Q: What does r2SCAN+rVV10 give for a surface Ru atom (bonded to O and 9 Ru, and to C of the adsorbate; 1.1 Å below the adsorbate-free surface's top heavy atom; one of 2 alike) beside reacted AlHMe2 (split into CH4Al (on O and Ru) and CH3 (on Ru)) on Ru(0001), with a quarter layer of O in hcp hollows (2×2) (coverage 0.99 per nm²) (remark: other products may be lower)?
A: The interatomic distance between bonded Ru and O atoms is 2.04 Å, the shortest Ru-Ru bond distance is 2.56 Å, the maximum Ru–Ru bond length is 2.87 Å and the Ru–C bond length to the adsorbate is 2.26 Å.

Task: estimate the ωB97M-V//ωB97X-D3(BJ) result for the gas-phase dissociative ionization e⁻ + MoO(NMe2) → Mo(NMe2) + O⁺ + 2 e⁻ (remark: not checked against measurements).
Answer: thermochemical threshold Eth(0 K) 20.34 eV